Simulation summary

Task: estimate the scalar-relativistic r2SCAN result for an isolated system of one neutral yttrium atom and one neutral barium atom (lowest electronic state found).
Answer: highest occupied molecular orbital energy at a separation of 1.4 Å -3.67 eV, highest occupied molecular orbital energy at a separation of 1.5 Å -3.38 eV, highest occupied molecular orbital energy at a separation of 1.6 Å -3.26 eV, highest occupied molecular orbital energy at a separation of 1.8 Å -2.77 eV, highest occupied molecular orbital energy at a separation of 2 Å -2.43 eV and highest occupied molecular orbital energy at a separation of 2.2 Å -2.33 eV

Task: estimate the scalar-relativistic r2SCAN result for an isolated system of one neutral lithium atom and one neutral aluminum atom (lowest electronic state found).
Answer: highest occupied molecular orbital energy at a separation of 0.25 Å -6.66 eV, highest occupied molecular orbital energy at a separation of 0.3 Å -6.78 eV, highest occupied molecular orbital energy at a separation of 0.35 Å -6.40 eV, highest occupied molecular orbital energy at a separation of 0.4 Å -5.62 eV, highest occupied molecular orbital energy at a separation of 0.45 Å -5.29 eV and highest occupied molecular orbital energy at a separation of 0.5 Å -5.22 eV

Q: What does scalar-relativistic r2SCAN give for an isolated pair of neutral C and Ne atoms (lowest electronic state found)?
A: The highest occupied molecular orbital energy at a separation of 0.3 Å is -4.32 eV, the highest occupied molecular orbital energy at a separation of 0.35 Å is -3.71 eV, the highest occupied molecular orbital energy at a separation of 0.4 Å is -3.58 eV, the highest occupied molecular orbital energy at a separation of 0.45 Å is -3.57 eV, the highest occupied molecular orbital energy at a separation of 0.5 Å is -3.62 eV and the highest occupied molecular orbital energy at a separation of 0.6 Å is -3.28 eV.

Q: What does scalar-relativistic r2SCAN give for an isolated pair of neutral He and Rh atoms (lowest electronic state found)?
A: The highest occupied molecular orbital energy at a separation of 2.2 Å is -4.61 eV, the highest occupied molecular orbital energy at a separation of 2.4 Å is -4.71 eV, the highest occupied molecular orbital energy at a separation of 2.6 Å is -4.79 eV and the highest occupied molecular orbital energy at a separation of 2.8 Å is -4.84 eV.

Task: estimate the scalar-relativistic r2SCAN result for an isolated system of one neutral magnesium atom and one neutral technetium atom (lowest electronic state found).
Answer: highest occupied molecular orbital energy at a separation of 0.5 Å -4.54 eV, highest occupied molecular orbital energy at a separation of 0.6 Å -3.99 eV, highest occupied molecular orbital energy at a separation of 0.7 Å -4.56 eV, highest occupied molecular orbital energy at a separation of 0.8 Å -3.89 eV, highest occupied molecular orbital energy at a separation of 0.9 Å -3.07 eV and highest occupied molecular orbital energy at a separation of 1 Å -3.63 eV

Task: estimate the scalar-relativistic r2SCAN result for an isolated system of one neutral arsenic atom and one neutral krypton atom (lowest electronic state found).
Answer: highest occupied molecular orbital energy at a separation of 0.7 Å -2.69 eV, highest occupied molecular orbital energy at a separation of 0.8 Å -2.75 eV, highest occupied molecular orbital energy at a separation of 0.9 Å -2.84 eV, highest occupied molecular orbital energy at a separation of 1 Å -2.93 eV, highest occupied molecular orbital energy at a separation of 1.1 Å -3.03 eV and highest occupied molecular orbital energy at a separation of 1.2 Å -3.12 eV

Task: estimate the scalar-relativistic r2SCAN result for an isolated pair of neutral Ga and Pb atoms (lowest electronic state found).
Answer: highest occupied molecular orbital energy at a separation of 0.8 Å -2.29 eV, highest occupied molecular orbital energy at a separation of 0.9 Å -5.75 eV, highest occupied molecular orbital energy at a separation of 1 Å -6.40 eV, highest occupied molecular orbital energy at a separation of 1.1 Å -6.14 eV, highest occupied molecular orbital energy at a separation of 1.2 Å -5.82 eV and highest occupied molecular orbital energy at a separation of 1.3 Å -5.57 eV

Q: What does scalar-relativistic r2SCAN give for an isolated system of one neutral zirconium atom and one neutral palladium atom (lowest electronic state found)?
A: The highest occupied molecular orbital energy at a separation of 1.3 Å is -3.38 eV, the highest occupied molecular orbital energy at a separation of 1.4 Å is -3.43 eV, the highest occupied molecular orbital energy at a separation of 1.5 Å is -3.47 eV, the highest occupied molecular orbital energy at a separation of 1.6 Å is -3.51 eV, the highest occupied molecular orbital energy at a separation of 1.8 Å is -3.57 eV and the highest occupied molecular orbital energy at a separation of 2 Å is -3.62 eV.

Task: estimate the scalar-relativistic r2SCAN result for an isolated pair of neutral B and Y atoms (lowest electronic state found).
Answer: highest occupied molecular orbital energy at a separation of 0.9 Å -5.29 eV, highest occupied molecular orbital energy at a separation of 1 Å -5.10 eV, highest occupied molecular orbital energy at a separation of 1.1 Å -4.95 eV, highest occupied molecular orbital energy at a separation of 1.2 Å -4.88 eV, highest occupied molecular orbital energy at a separation of 1.3 Å -4.73 eV and highest occupied molecular orbital energy at a separation of 1.4 Å -4.28 eV

Q: What does scalar-relativistic r2SCAN give for an isolated system of one neutral lithium atom and one neutral oxygen atom (lowest electronic state found)?
A: The highest occupied molecular orbital energy at a separation of 0.6 Å is -3.68 eV, the highest occupied molecular orbital energy at a separation of 0.7 Å is -3.72 eV, the highest occupied molecular orbital energy at a separation of 0.8 Å is -4.37 eV, the highest occupied molecular orbital energy at a separation of 0.9 Å is -5.77 eV, the highest occupied molecular orbital energy at a separation of 1 Å is -7.05 eV and the highest occupied molecular orbital energy at a separation of 1.1 Å is -6.58 eV.

Task: estimate the scalar-relativistic r2SCAN result for an isolated pair of neutral S and K atoms (lowest electronic state found).
Answer: highest occupied molecular orbital energy at a separation of 1 Å -2.51 eV, highest occupied molecular orbital energy at a separation of 1.1 Å -2.51 eV, highest occupied molecular orbital energy at a separation of 1.2 Å -2.53 eV, highest occupied molecular orbital energy at a separation of 1.3 Å -2.56 eV, highest occupied molecular orbital energy at a separation of 1.4 Å -2.65 eV and highest occupied molecular orbital energy at a separation of 1.5 Å -2.49 eV

Q: What does scalar-relativistic r2SCAN give for an isolated system of one neutral bromine atom and one neutral antimony atom (lowest electronic state found)?
A: The highest occupied molecular orbital energy at a separation of 0.7 Å is -3.22 eV, the highest occupied molecular orbital energy at a separation of 0.8 Å is -3.28 eV, the highest occupied molecular orbital energy at a separation of 0.9 Å is -3.31 eV, the highest occupied molecular orbital energy at a separation of 1 Å is -3.43 eV, the highest occupied molecular orbital energy at a separation of 1.1 Å is -3.56 eV and the highest occupied molecular orbital energy at a separation of 1.2 Å is -3.67 eV.

Q: What does scalar-relativistic r2SCAN give for an isolated In⁰–In⁰ atom pair (lowest electronic state found)?
A: The highest occupied molecular orbital energy at a separation of 0.35 Å is -5.00 eV, the highest occupied molecular orbital energy at a separation of 0.4 Å is -4.97 eV, the highest occupied molecular orbital energy at a separation of 0.45 Å is -5.40 eV, the highest occupied molecular orbital energy at a separation of 0.5 Å is -6.19 eV, the highest occupied molecular orbital energy at a separation of 0.6 Å is -4.44 eV and the highest occupied molecular orbital energy at a separation of 0.7 Å is -4.16 eV.

Q: What does scalar-relativistic r2SCAN give for an isolated pair of neutral Ge and Sr atoms (lowest electronic state found)?
A: The highest occupied molecular orbital energy at a separation of 2.2 Å is -3.18 eV, the highest occupied molecular orbital energy at a separation of 2.4 Å is -3.47 eV and the highest occupied molecular orbital energy at a separation of 2.6 Å is -3.62 eV.

Q: What does scalar-relativistic r2SCAN give for an isolated system of one neutral calcium atom and one neutral xenon atom (lowest electronic state found)?
A: The highest occupied molecular orbital energy at a separation of 1.2 Å is -2.86 eV, the highest occupied molecular orbital energy at a separation of 1.3 Å is -2.79 eV, the highest occupied molecular orbital energy at a separation of 1.4 Å is -2.85 eV, the highest occupied molecular orbital energy at a separation of 1.5 Å is -2.79 eV, the highest occupied molecular orbital energy at a separation of 1.6 Å is -2.96 eV and the highest occupied molecular orbital energy at a separation of 1.8 Å is -3.00 eV.

Task: estimate the scalar-relativistic r2SCAN result for an isolated system of one neutral tin atom and one neutral lanthanum atom (lowest electronic state found).
Answer: highest occupied molecular orbital energy at a separation of 0.8 Å -3.44 eV, highest occupied molecular orbital energy at a separation of 0.9 Å -3.03 eV, highest occupied molecular orbital energy at a separation of 1 Å -3.15 eV, highest occupied molecular orbital energy at a separation of 1.1 Å -2.42 eV, highest occupied molecular orbital energy at a separation of 1.2 Å -3.07 eV and highest occupied molecular orbital energy at a separation of 1.3 Å -3.30 eV

Task: estimate the scalar-relativistic r2SCAN result for an isolated system of one neutral bromine atom and one neutral technetium atom (lowest electronic state found).
Answer: highest occupied molecular orbital energy at a separation of 0.3 Å -4.50 eV, highest occupied molecular orbital energy at a separation of 0.35 Å -4.75 eV, highest occupied molecular orbital energy at a separation of 0.4 Å -5.25 eV, highest occupied molecular orbital energy at a separation of 0.45 Å -5.72 eV, highest occupied molecular orbital energy at a separation of 0.5 Å -4.43 eV and highest occupied molecular orbital energy at a separation of 0.6 Å -4.71 eV

Task: estimate the scalar-relativistic r2SCAN result for an isolated system of one neutral fluorine atom and one neutral magnesium atom (lowest electronic state found).
Answer: highest occupied molecular orbital energy at a separation of 1.5 Å -4.72 eV

Q: What does scalar-relativistic r2SCAN give for an isolated system of one neutral chlorine atom and one neutral cobalt atom (lowest electronic state found)?
A: The highest occupied molecular orbital energy at a separation of 0.5 Å is -5.31 eV, the highest occupied molecular orbital energy at a separation of 0.6 Å is -6.08 eV, the highest occupied molecular orbital energy at a separation of 0.7 Å is -6.17 eV, the highest occupied molecular orbital energy at a separation of 0.8 Å is -5.87 eV, the highest occupied molecular orbital energy at a separation of 0.9 Å is -5.54 eV and the highest occupied molecular orbital energy at a separation of 1 Å is -4.98 eV.

Task: estimate the scalar-relativistic r2SCAN result for an isolated system of one neutral neon atom and one neutral cesium atom (lowest electronic state found).
Answer: highest occupied molecular orbital energy at a separation of 2 Å -2.21 eV, highest occupied molecular orbital energy at a separation of 2.2 Å -2.21 eV, highest occupied molecular orbital energy at a separation of 2.4 Å -2.21 eV, highest occupied molecular orbital energy at a separation of 2.6 Å -2.22 eV, highest occupied molecular orbital energy at a separation of 2.8 Å -2.23 eV and highest occupied molecular orbital energy at a separation of 3 Å -2.24 eV

Q: What does scalar-relativistic r2SCAN give for an isolated system of one neutral rubidium atom and one neutral tin atom (lowest electronic state found)?
A: The highest occupied molecular orbital energy at a separation of 0.7 Å is -3.11 eV, the highest occupied molecular orbital energy at a separation of 0.8 Å is -2.99 eV, the highest occupied molecular orbital energy at a separation of 0.9 Å is -3.00 eV, the highest occupied molecular orbital energy at a separation of 1 Å is -3.05 eV, the highest occupied molecular orbital energy at a separation of 1.1 Å is -3.06 eV and the highest occupied molecular orbital energy at a separation of 1.2 Å is -3.04 eV.

Task: estimate the scalar-relativistic r2SCAN result for an isolated system of one neutral titanium atom and one neutral copper atom (lowest electronic state found).
Answer: highest occupied molecular orbital energy at a separation of 0.2 Å -4.37 eV, highest occupied molecular orbital energy at a separation of 0.25 Å -4.63 eV, highest occupied molecular orbital energy at a separation of 0.3 Å -4.96 eV, highest occupied molecular orbital energy at a separation of 0.35 Å -5.25 eV, highest occupied molecular orbital energy at a separation of 0.4 Å -3.74 eV and highest occupied molecular orbital energy at a separation of 0.45 Å -5.09 eV

Q: What does scalar-relativistic r2SCAN give for an isolated pair of neutral As and Lu atoms (lowest electronic state found)?
A: The highest occupied molecular orbital energy at a separation of 0.8 Å is -4.20 eV, the highest occupied molecular orbital energy at a separation of 0.9 Å is -3.26 eV, the highest occupied molecular orbital energy at a separation of 1 Å is -3.91 eV, the highest occupied molecular orbital energy at a separation of 1.1 Å is -3.99 eV, the highest occupied molecular orbital energy at a separation of 1.2 Å is -3.51 eV and the highest occupied molecular orbital energy at a separation of 1.3 Å is -4.11 eV.

Q: What does scalar-relativistic r2SCAN give for an isolated system of one neutral yttrium atom and one neutral tantalum atom (lowest electronic state found)?
A: The highest occupied molecular orbital energy at a separation of 0.8 Å is -5.47 eV, the highest occupied molecular orbital energy at a separation of 0.9 Å is -4.73 eV, the highest occupied molecular orbital energy at a separation of 1 Å is -5.05 eV, the highest occupied molecular orbital energy at a separation of 1.1 Å is -4.78 eV, the highest occupied molecular orbital energy at a separation of 1.2 Å is -4.05 eV and the highest occupied molecular orbital energy at a separation of 1.3 Å is -3.61 eV.

Task: estimate the scalar-relativistic r2SCAN result for an isolated system of one neutral aluminum atom and one neutral argon atom (lowest electronic state found).
Answer: highest occupied molecular orbital energy at a separation of 0.4 Å -4.62 eV, highest occupied molecular orbital energy at a separation of 0.45 Å -5.64 eV, highest occupied molecular orbital energy at a separation of 0.5 Å -4.70 eV, highest occupied molecular orbital energy at a separation of 0.6 Å -4.81 eV, highest occupied molecular orbital energy at a separation of 0.7 Å -3.93 eV and highest occupied molecular orbital energy at a separation of 0.8 Å -2.74 eV

Task: estimate the scalar-relativistic r2SCAN result for an isolated pair of neutral Se and Ru atoms (lowest electronic state found).
Answer: highest occupied molecular orbital energy at a separation of 0.3 Å -3.61 eV, highest occupied molecular orbital energy at a separation of 0.35 Å -5.02 eV, highest occupied molecular orbital energy at a separation of 0.4 Å -5.65 eV, highest occupied molecular orbital energy at a separation of 0.45 Å -5.81 eV, highest occupied molecular orbital energy at a separation of 0.5 Å -4.82 eV and highest occupied molecular orbital energy at a separation of 0.6 Å -4.68 eV

Task: estimate the scalar-relativistic r2SCAN result for an isolated system of one neutral beryllium atom and one neutral germanium atom (lowest electronic state found).
Answer: highest occupied molecular orbital energy at a separation of 1.4 Å -4.76 eV, highest occupied molecular orbital energy at a separation of 1.5 Å -5.19 eV, highest occupied molecular orbital energy at a separation of 1.6 Å -5.34 eV, highest occupied molecular orbital energy at a separation of 1.8 Å -5.45 eV and highest occupied molecular orbital energy at a separation of 2 Å -5.18 eV

Task: estimate the scalar-relativistic r2SCAN result for an isolated system of one neutral boron atom and one neutral arsenic atom (lowest electronic state found).
Answer: highest occupied molecular orbital energy at a separation of 0.8 Å -7.57 eV, highest occupied molecular orbital energy at a separation of 0.9 Å -7.55 eV, highest occupied molecular orbital energy at a separation of 1 Å -7.66 eV, highest occupied molecular orbital energy at a separation of 1.1 Å -7.87 eV, highest occupied molecular orbital energy at a separation of 1.2 Å -7.72 eV and highest occupied molecular orbital energy at a separation of 1.3 Å -7.31 eV

Task: estimate the scalar-relativistic r2SCAN result for an isolated system of one neutral vanadium atom and one neutral mercury atom (lowest electronic state found).
Answer: highest occupied molecular orbital energy at a separation of 2.2 Å -3.18 eV, highest occupied molecular orbital energy at a separation of 2.4 Å -3.46 eV and highest occupied molecular orbital energy at a separation of 2.6 Å -3.38 eV

Q: What does scalar-relativistic r2SCAN give for an isolated pair of neutral Al and Ga atoms (lowest electronic state found)?
A: The highest occupied molecular orbital energy at a separation of 0.2 Å is -4.18 eV, the highest occupied molecular orbital energy at a separation of 0.25 Å is -4.19 eV, the highest occupied molecular orbital energy at a separation of 0.3 Å is -4.28 eV, the highest occupied molecular orbital energy at a separation of 0.35 Å is -4.69 eV, the highest occupied molecular orbital energy at a separation of 0.4 Å is -6.57 eV and the highest occupied molecular orbital energy at a separation of 0.45 Å is -6.70 eV.

Task: estimate the scalar-relativistic r2SCAN result for an isolated system of one neutral phosphorus atom and one neutral hafnium atom (lowest electronic state found).
Answer: highest occupied molecular orbital energy at a separation of 1.2 Å -3.28 eV, highest occupied molecular orbital energy at a separation of 1.3 Å -4.00 eV, highest occupied molecular orbital energy at a separation of 1.4 Å -4.27 eV, highest occupied molecular orbital energy at a separation of 1.5 Å -4.40 eV, highest occupied molecular orbital energy at a separation of 1.6 Å -4.41 eV and highest occupied molecular orbital energy at a separation of 1.8 Å -4.83 eV

Task: estimate the scalar-relativistic r2SCAN result for an isolated system of one neutral aluminum atom and one neutral tantalum atom (lowest electronic state found).
Answer: highest occupied molecular orbital energy at a separation of 2 Å -4.07 eV, highest occupied molecular orbital energy at a separation of 2.2 Å -3.49 eV and highest occupied molecular orbital energy at a separation of 2.4 Å -3.45 eV